Compound, Symmetry, System, Method, Mean Rh 3d5/2 core-level binding energy from core-hole calculations [eV], Maximum Rh 3d5/2 BE difference between sites [eV]
ThRhP, I41md, element: Rh, "r²SCAN, with a core hole", 307.11, 0.00